HSE06-D3//r2SCAN+rVV10 run on AlCl3 adsorbed on bare monoclinic ZrO2(-111), coverage 0.75 per nm², intact (remark: not checked against measurements; at best metastable, as a reacted form is lower in r2SCAN+rVV10) finished: ΔE_ads relative to ½ Al2Cl6(g) = -3.02 eV
DD-PBE0 on HSE06 geometries run on 4H-silicon carbide, In substituting for Si, 4H polytype, q = 0, S = 1/2, hexagonal Si site, near-C1 symmetry finished: total spin population on the C atoms = 0.91 electrons, total spin population on the In atoms = 0.04 electrons, total spin population on the Si atoms = 0.05 electrons
r2SCAN+rVV10 on r2SCAN geometries run on ruthenium interstitial in amorphous hydrogenated silicon, 10 at.% hydrogen, charge state 0, averaged over the lowest-energy site in each cell (remark: not checked against measurements; a learned potential made the glass; the glass settled further in some cells) finished: incorporation energy with respect to bulk Ru = -0.79 eV, insertion energy relative to an isolated Ru atom = -7.46 eV
r2SCAN run on InGaZnO4 (amorphous, low density, 4.75 g/cm³), O atom (bonded to 2 Ga and 1 Zn; 3.07 Å from the defect) at an O vacancy (charge +2; the missing O was bonded to 2 In and 1 Ga; nearest metals In at 2.1 Å, In at 2.3 Å, Ga at 2.7 Å, Ga at 3.3 Å and Ga at 3.9 Å) (remark: such values missed their lab check; a learned potential made the glass) finished: electric quadrupole coupling constant C_Q of the O-17 nucleus = 4.58 MHz, asymmetry parameter η of the electric field gradient tensor = 0.73
DD-RSH-CAM run on bixbyite yttrium(III) oxide, N substituting for O (remark: the host's gap may be too wide; this method missed its lab check) finished: charge-state transition level (3+/2+) referenced to the VBM = 2.41 eV, charge-state transition level (3+/2+) under the CBM = 4.67 eV, charge-state transition level (2+/0) referenced to the VBM = 2.83 eV, charge-state transition level (2+/0) under the CBM = 4.25 eV, charge-state transition level (0/1-) referenced to the VBM = 3.66 eV, charge-state transition level (0/1-) under the CBM = 3.42 eV
r2SCAN run on amorphous oxide with a metal composition of In:Ga:Zn = 1:1:2, Zn atom (bonded to 4 O; 3.07 Å from the defect) at interstitial H (charge -1; as H on metal; nearest metals Zn at 1.7 Å, Zn at 1.8 Å, Ga at 2.2 Å, Zn at 2.9 Å and Zn at 3.1 Å) (remark: not checked against measurements; a learned potential made the glass; usually not the lowest form at this charge; includes a lasting rearrangement of the glass; without the cell's charged background, about 0.2 eV higher per unit of positive charge; with the core hole its sign may differ) finished: initial-state chemical shift of the Zn 1s binding energy from its mean in the defect-free film = -0.46 eV, Zn 1s BE shift (initial state only, same atom, defective minus pristine) = 0.01 eV
B3LYP-D4/C-PCM with no outer waters run on [Ge(C2H3O2)(OH)4]⁻ dissolved in water, trigonal bipyramidal, singlet, ligand bound by 1 carboxyl O; ligand, in any protonation state: acetate finished: highest ν_harm = 3809 cm^-1
RPBE on rescaled r2SCAN geometries run on Al (aluminum) (#225), cleavage along a (111) plane doped with Hf at Al sites, 1 Hf per 4 primitive in-plane unit cells (planar density 3.63 × 10¹⁴ cm⁻²), electrically neutral cell, fracture plane between layers initially 2.30 Å apart (remark: the same calculation in r2SCAN missed its lab check) finished: change in relaxed work of separation per Hf atom (bulk-to-surface segregation energy, negative if embrittling) = 0.32 eV, relative change in relaxed cleavage energy compared with the pristine crystal = 11.9 %
HSE06 run on Hf2CuGe4 (Cmcm), r2SCAN structure, axes c < a < b finished: mean Fermi velocity vF = 7.37 ×10⁵ m/s
r2SCAN + Boltzmann transport with a constant mean free path run on SrIrIn2 (#63), r²SCAN geometry, a < c < b setting (remark: not checked against measurements) finished: three-axis-averaged transverse orbital Δρ/ρ(0) at Bℓ = 100 T nm (ℓ the mean free path) = 2.3 %, three-axis-averaged transverse orbital Δρ/ρ(0) at Bℓ = 1000 T nm (ℓ the mean free path) = 53 %, orbital magnetoresistance with field parallel to current (average of three axes, B times mean free path = 100 T nm) = 0.81 %, orbital magnetoresistance with field parallel to current (average of three axes, B times mean free path = 1000 T nm) = 16 %
ωB97M-V//PBE0-D3(BJ) run on gaseous Cu(OAc) finished: ground-state 2S+1 = 1
r2SCAN run on extra Cd atom in organosilicate glass (SiCOH) whose bridges are one-quarter CH2, averaged over the lowest-energy site in each cell (remark: not checked against measurements; the glass is a bond-switching model) finished: charge-state transition level (2+/1+) referenced to the VBM = 0.99 eV, charge-state transition level (1+/0) referenced to the VBM = 1.40 eV